DFT results

transition-state theory with Eckart tunneling on ωB97M-V//ωB97X-D3(BJ) gives the gas-phase ligand metathesis V(N(CH3)2)4 + Si2H6 → VH(N(CH3)2)3 + CH3N(CH3)SiH2SiH3 (remark: not checked against measurements) a base-10 logarithm of the high-pressure-limit probability of reaction per collision at 100 °C of -13.2, a base-10 logarithm of the high-pressure-limit probability of reaction per collision at 200 °C of -11.7, a base-10 logarithm of the high-pressure-limit probability of reaction per collision at 300 °C of -10.7 and a base-10 logarithm of the high-pressure-limit probability of reaction per collision at 400 °C of -10.0. HSE06 on r2SCAN geometries gives heavily doped InGaZnO4 (R3m) in which 1.4×10²¹ yttrium atoms per cm³ replace 11.1% of the zinc atoms (crystalline, Ga and Zn in distinct layers, ordered neutral dopants, lattice constants fixed at pristine r2SCAN values, SOC neglected) (remark: not checked against measurements) a penetration of the Fermi level into the conduction band of 1.348 eV. HSE06 on r2SCAN geometries gives an H atom (neighbours Zn at 1.58 Å (which has 3 O), Zn at 1.96 Å (4 O); nearest O at 2.61 and 2.62 Å) at interstitial H (charge -1; as H on metal; nearest metals Zn at 1.6 Å, Zn at 2.0 Å, Zn at 2.7 Å, Zn at 2.9 Å and Zn at 3.0 Å) in amorphous ternary oxide containing gallium and zinc in a mole ratio of 1 to 2 (remark: such values missed their lab check, which had only other elements; a learned potential made the glass; usually not the lowest form at this charge; includes a lasting rearrangement of the glass) a ²H quadrupolar coupling constant (C_Q) of 0.056 MHz and an electric-field-gradient (EFG) asymmetry η of 0.45. r2SCAN ΔSCF on r2SCAN+rVV10 geometries gives a C atom (bonded to O and Co, and to Cu of the surface; one of 4 alike) of intact adsorbed dicobalt hexacarbonyl tert-butylacetylene on clean Cu(111) surface (θ = 0.67 nm⁻²) (remark: its lab check passed, but had no case like this; partly dissociated, with a bond stretched by over 18%) a C 1s binding energy (referenced to the Fermi level, calibrated to one measured line) of 285.90 eV. PBEsol on HSE06 geometries gives Au on Ge's site in diamond-cubic Ge (Fd-3m) (at the measured lattice, charge -2, spin 1/2, about Cs symmetry, nucleus: Au with 4 Ge at 2.42 to 2.45 Å, part of the defect, 2.45 Å from the atom with the most spin) (remark: transition-metal guests' couplings missed their lab check; not a gapped ground state in this method; sensitive to the k-mesh; rough, as it's sensitive to the k-mesh; the orbital term is left out, and may be large) an A_iso(¹⁹⁷Au) of -0.42 MHz and a b(¹⁹⁷Au) (A∥ = A_iso + 2b) of 8.65 MHz. harmonic transition-state theory on rev-vdW-DF2 predicts that HfCl4* + SiH3* → HfCl3* + SiH3Cl* on Si-terminated HfSi(210), indexed in the b < c < a setting (remark: this method missed its lab check on barriers) has a log10 of the forward reaction rate per site in s⁻¹ at unit coverages and 200 °C of 3.3, a log10 of the forward reaction rate per site in s⁻¹ at unit coverages and 300 °C of 5.0, a log10 of the forward reaction rate per site in s⁻¹ at unit coverages and 400 °C of 6.2 and a log10 of the reverse reaction rate per site in s⁻¹ at unit coverages and 300 °C of 8.9. r2SCAN+rVV10 gives a shorted capacitor of wurtzite Al0.67Sc0.33N (0001) between Pt(111) electrodes (8 cation planes thick, ordered alloy with zigzag chains of the rarer cation, fcc Pt strained to fit the film, abrupt single-domain model, with Al in place of the metal of the electrode's first plane at its top interface, polarized toward the top interface, planes counted from the interface that the polarization points away from) (remark: not checked against measurements; an electrode reconstructed) a DOS(EF) of cation plane 7 of 0.0048 per eV per cation and a DOS(EF) of cation plane 8 of 0.034 per eV per cation. r2SCAN on r2SCAN+rVV10 geometries predicts that a surface Pt atom (bonded to 9 Pt, and to Si of the adsorbate; 0.2 Å above the adsorbate-free surface's top heavy atom; one of 2 alike) beside the adsorbed product of the step SiMe3* → SiMe2* + Me* (earlier: SiMe3(NMe2) dissociates at its bond to NMe2) on bare Pt(111) (coverage 0.94 per nm²) (remark: the program warned about the relaxation's electronic state; the product may have lower forms) has a ground-state q_Bader(Pt) of -0.49 e and a final-state partial charge on Pt from Bader analysis, including the charge of the core hole of -0.35 e. rev-vdW-DF2 gives bond cleavage in O3* to yield O2* and O* on Ir(111) with an acetylacetonate adlayer of 1.9 ligands nm⁻² (1.61 nm² cell, acac: acetylacetonate) (remark: this method missed its lab check on clean surfaces' barriers; an adsorbed state may be short-lived; no saddle was found on the path) a maximum energy along the proposed path relative to the separately adsorbed products of 2.33 eV. r2SCAN+rVV10 gives a 4-atom Fe cluster on α-cristobalite SiO2(101) with 4.9 single silanols per nm² (remark: this method missed its lab check; reactions weren't searched for, so a lower one may exist) an energy of the surface-bond-breaking configuration relative to the lowest-energy intact configuration of -1.81 eV. rev-vdW-DF2 gives Pt in place of one Ti atom 0.6 Å below the Si/Ti-terminated C54-TiSi2(131) surface (axes a < b < c) a vertical position of Pt above the clean surface's outermost atoms of -0.80 Å, a deviation of the platinum atom from the regular lattice position of 0.20 Å, a distance between Pt and the closest Si atom of 2.51 Å, a distance between Pt and the closest Ti atom of 3.02 Å, a Bader net atomic charge Q(Pt) of -1.23 e and a maximal displacement magnitude among host atoms of 0.15 Å. ωB97X-D3(BJ) predicts that the transition state of the gas-phase ligand exchange TaH3Cp2 + SiH3N(CH3)2 → TaH2(N(CH3)2)Cp2 + SiH4 (S = 0 pathway) has a r_Si–H (forming bond) of 1.52 Å and a BO_Mayer(Si–H) of the forming bond of 0.73. PBEsol on HSE06 geometries gives a nearest-neighbor F_{O}–V_{O} pair in hafnium oxide (Pca21) (charge 0, spin 1/2, on the O site with 3 Hf at a mean 2.10 Å and the O site with 4 Hf at a mean 2.18 Å, about C1 symmetry, nucleus: Hf with 6 O at 2.06 to 2.22 Å, 3.25 Å from the atom with the most spin) (remark: hardly checked against measurements for such a metal; the electron may be partly the host's own; the orbital term is left out, and may be large; the isotropic part lacks core polarization) an isotropic hyperfine coupling constant of ¹⁷⁷Hf of 4.14 MHz and a dipolar ¹⁷⁷Hf hyperfine coupling constant T (A∥ = a_iso + 2T) of 5.80 MHz. HSE06 hybrid DFT gives a nearest-neighbor Sc_{Al}–V_{Al} pair in aluminum nitride (charge -1, spin 1, about Cs symmetry, nucleus: N with 4 Al at 1.88 to 1.90 Å, 2.9 Å from the atom with the most spin, mean of 2 alike) a ¹⁴N principal hyperfine coupling constant (smallest in magnitude) of 0.79 MHz, a ¹⁴N HFC principal value Aii (second largest in magnitude) of 0.80 MHz, a largest-magnitude principal component of the nitrogen-14 hyperfine interaction of 3.89 MHz and a core-polarization contribution to the ¹⁴N isotropic hyperfine coupling constant of -0.93 MHz. r2SCAN on r2SCAN+rVV10 geometries predicts that a surface Si atom (bonded to 3 Si, and to N of the adsorbate; 1.4 Å below the adsorbate-free surface's top heavy atom) beside reacted Ti(NMe2)4 (split into C6H18FN3Ti (with F from the slab, with no bond to the surface) and C2H6N (on Si)) on silicon (100) surface in the 2×1 reconstruction with one fluorine atom bonded to each dimer atom (θ = 0.85 nm⁻²) (remark: other products may be lower) has a ground-state q_Bader(Si) of 1.05 e and a final-state partial charge on Si from Bader analysis, including the charge of the core hole of -0.14 e. r2SCAN on HSE06 geometries gives a nearest-neighbor Mg_{C}–Sn_{C} pair in diamond (carbon) (charge -1, spin 1/2, about C1 symmetry, nucleus: Sn with 6 C at 1.99 to 2.31 Å and 1 Mg at 2.30 Å, part of the defect, 3.47 Å from the atom with the most spin) a Voronoi spin population of the atom of 0.005 electrons. ωB97X-D3(BJ) gives the reactant complex of the gas-phase ligand exchange WH3F3 + AlH3 → WH4F2 + AlH2F (singlet) an entropy difference ΔS vs. free reactants (298 K, 1 bar) of -152.7 J/(mol K), a r(W–Al) for the extra bond linking the two reactants of 2.79 Å, a Mayer bond order for the additional inter-reactant W-Al bond of 0.36, a r(H–Al) for the extra bond linking the two reactants of 1.82 Å, a Mayer bond order for the additional inter-reactant H-Al bond of 0.32 and a sum of Hirshfeld atomic charges Σq over the fragment from reactant 1 of -0.02 e. RPBE//r2SCAN+rVV10 predicts that the etch step (*Ge)(*Si)(*SiH)Ge(OH) + H2O(g) + H2O(g) → (*Ge)(*SiH)Ge(OH)2 + *SiH + H2O(g) (H2O breaking the Ge-Si back bond, with a second H2O as the proton's relay) on Si0.5Ge0.5(100)-(2×1):H (one H per dimer atom) (bond cleavage at the Ge initially bound to O (1.81 Å), Si (2.40 Å), Si (2.48 Å) and Ge (2.45 Å), the broken bond being 2.40 Å long, 1.22 nm² cell) (remark: r2SCAN+rVV10 missed its lab check on barriers; one random arrangement of the alloy) has a reaction barrier measured from the adsorbed initial state of 2.06 eV, a saddle-point energy relative to the separated-reactant asymptote of 1.95 eV and a reverse barrier height measured from the adsorbed product state of 1.24 eV. r2SCAN ΔSCF on r2SCAN+rVV10 geometries gives a C atom (in a molecule with no bond to the surface; bonded to 3 H and N; one of 2 alike) of intact adsorbed 1,3-dimethylimidazol-2-ylidene on α-Al2O3 (0001) (hydroxylated, bridging OH: 15.3 nm⁻²) (θ = 0.73 nm⁻²) a C 1s BE (vs. E_vac of the adsorbate-free surface, one-point calibration to experiment) of 290.96 eV. PBEsol on HSE06 geometries gives a nearest-neighbor Sr_{Hf}–V_{O} pair in HZO (Pc) (polar orthorhombic phase, Hf and Zr in alternate (001) planes, charge -1, spin 1/2, on the O site with 2 Hf and 1 Zr at a mean 2.11 Å, about C1 symmetry, nucleus: Hf with 6 O at 2.03 to 2.22 Å, 3.59 Å from the atom with the most spin) (remark: the isotropic part lacks core polarization) an isotropic hyperfine coupling constant of ¹⁷⁷Hf of 73.1 MHz and a dipolar ¹⁷⁷Hf hyperfine coupling constant T (A∥ = a_iso + 2T) of 9.33 MHz. r2SCAN meta-GGA gives a Ga atom (bonded to 4 O; 3.52 Å from the defect) at an O vacancy holding one H (charge -1; as H on metal; the missing O was bonded to 1 In and 2 Ga; nearest metals In at 1.9 Å, Ga at 2.0 Å, Ga at 2.8 Å, Ga at 3.5 Å and Ga at 3.6 Å) in amorphous ternary oxide containing indium and gallium in a mole ratio of 1 to 5 (remark: such values missed their lab check; a learned potential made the glass; it may ionize in a larger cell; metals trap two of the electrons, and in HSE06 such forms are almost never as stable as charge +1) a ⁷¹Ga NMR quadrupolar coupling parameter C_Q of 16.1 MHz and an electric-field-gradient (EFG) asymmetry η of 0.80. rev-vdW-DF2 gives the reaction SiH2Cl2* → SiH2Cl* + Cl* on Si-terminated NbSi2(10-12) precovered with 7.8 CH3 per nm² (1.53 nm² cell) (remark: not checked against measurements; the surface itself rearranges; it may split as it lands; the layer rearranges into a higher form than its reference, and a lower one may exist; may include a further rebuilding of the surface) a reaction energy relative to isolated adsorbed species, without coadsorbate interactions of -0.42 eV. r2SCAN meta-GGA gives an O atom (bonded to 1 In and 3 Zn; 3.42 Å from the defect) at an O vacancy (charge 0; the missing O was bonded to 2 In and 2 Zn; nearest metals Zn at 2.1 Å, Zn at 2.2 Å, In at 2.3 Å, In at 2.6 Å and Zn at 3.3 Å) in amorphous In-Zn oxide (In:Zn = 1:2) (remark: not checked against measurements; a learned potential made the glass; with the core hole its sign may differ) an initial-state O 1s core-level binding energy shift relative to the O average in the defect-free film of -0.12 eV and an O 1s binding energy shift in the initial-state approximation, relative to the same atom without the defect of 0.20 eV. r2SCAN + T-matrix and Boltzmann transport predicts that P on In's site in ZnInGaO4 (R3m) (ordered model, charge +2, no free-carrier scattering, averaged over directions) (remark: this method missed its lab check on dopants that give free carriers; the defect's scattering is probably a little low; the real, disordered material conducts heat much less well) has a critical defect density nc for a 10% loss of lattice thermal conductivity (LTC) at 300 K of 3.6e+19 per cm³ and a critical defect density nc for a 50% loss of lattice thermal conductivity (LTC) at 300 K of 7e+20 per cm³. RPBE//rev-vdW-DF2 gives the surface step Al(CH3)2Cl(ads) → Al(CH3)Cl(ads) + CH3(ads) on Al/Rh-terminated RhAl(110) with a preadsorbed F coverage of 11.9 nm⁻² (surface cell area 1.01 nm²) (remark: the layer has a lower arrangement that the search missed; the saddle has no imaginary mode on a rigid slab; the surface itself rearranges; the layer rearranges into a higher form than its reference, and a lower one may exist; may include a further rebuilding of the surface; any barrier to entering the layer is left out) an energy of the activated complex relative to the reactant in the gas phase of -0.08 eV. ωB97X-D3(BJ) predicts that the vapor-phase conversion of HfHF3 and BH3 into HfH2F2 and BH2F by exchange of ligands has a length of the reacting Hf–F bond in the first reactant of 1.90 Å, a first-reactant Mayer bond order for the Hf–F bond that undergoes reaction of 0.99, a Hirshfeld partial charge on the Hf atom of the first reactant of 0.96 e, a R_B–H (reacting bond in reactant 2) of 1.20 Å, a B–H Mayer bond order in the second reactant (reacting bond) of 0.98 and a Hirshfeld charge at the B center of the second reactant of 0.18 e. PBEsol on r2SCAN geometries gives an Pd atom inserted into amorphous Cu50Zr50 (optimized from starting points in the largest free-volume pockets, avg. over sites) (remark: not checked against measurements; a learned potential made the glass) a solution energy relative to bulk Pd of -0.73 eV. HISS predicts that an O vacancy with added H and F near the interface of amorphous Al2O3 on amorphous InGaZnO4 (5.1 Å into the amorphous Al2O3 from interface 1) (remark: one site in one model; not checked against measurements) has a binding energy (positive if bound) w.r.t. free H and F atoms, total charge +1 before and after of 6.87 eV and a binding energy (positive if bound) w.r.t. free H and F atoms, total charge 0 before and after of 8.99 eV. r2SCAN meta-GGA predicts that a nearest-neighbor Sc_{Ga}–F_{i} pair in gallium nitride (net charge -1 e) (remark: such values missed their lab check) has an initial-state N 1s core-level binding energy shift relative to the pristine crystal for an atom 2.0 Å from the defect center of -1.06 eV, an initial-state N 1s core-level binding-energy shift relative to the perfect crystal, averaged over 2 atoms 2.1 Å from the defect center of -1.19 eV, an initial-state N 1s ΔBE referenced to the defect-free host (1 atom, distance to defect center 3.0 Å, algebraic minimum over 2 nonequivalent sites at that distance) of -0.75 eV, an initial-state ΔEB(N 1s) w.r.t. perfect crystal (avg. of 2 atoms at r = 3.0 Å from defect center, higher-valued of 2 site types at this r) of -0.69 eV, an initial-state N 1s core-level binding energy shift relative to the pristine crystal for an atom 3.1 Å from the defect center of -0.87 eV and an initial-state N 1s core-level binding energy shift relative to the pristine crystal for an atom 3.7 Å from the defect center of -0.21 eV. HSE06 on r2SCAN geometries gives an O atom (bonded to 4 Zn; 3.74 Å from the defect) at interstitial H (charge +1; as a hydroxyl; nearest metals Zn at 2.3 Å, Zn at 2.5 Å, Zn at 2.5 Å, Zn at 2.6 Å and Zn at 2.7 Å) in amorphous Ga-Zn oxide (Ga:Zn = 1:5) (remark: such values missed their lab check; a learned potential made the glass) a ¹⁷O quadrupole coupling C_Q (eQV_zz/h) of 1.64 MHz. rev-vdW-DF2 predicts that adsorbed CO on Al/Cu-terminated η2-CuAl(001), axes b < c < a (surface cell area 1.23 nm²) (remark: not checked against measurements; the surface itself rearranges; a forced packing, past saturation) has a coverage-averaged adsorption energy at 13.0/nm², per adsorbate, negative when stable of -0.51 eV. DD-r2SCAN predicts that P_{Si} in sinoite (disilicon dinitride oxide) (net magnetization 1 μB (q = -2), 0 μB (q = -3), metastable geometry for q = -2) (remark: it has rearranged away from the named sites; one charge is never the lowest (negative U)) has a (−2/−3) thermodynamic transition level above the valence band edge of 6.66 eV and a (−2/−3) thermodynamic transition level below the conduction band edge of 1.38 eV.